First-principles data

According to DFT-r2SCAN, hexagonal Bi₂RhTi₆ (P6̄2m) has a DOS at the Fermi level of 0.46 per eV per atom. At the DFT-r2SCAN level, rhombohedral Co₉MnWV (R3m) shows a DOS at the Fermi level of 0.75 per eV per atom. According to DFT-r2SCAN, monoclinic Fe₄Hf₂ScSi₄ (C2/m) has a DOS at the Fermi level of 0.21 per eV per atom. At the DFT-r2SCAN level, hexagonal Zn₂Co₃La (P6/mmm) shows a DOS at the Fermi level of 0.41 per eV per atom.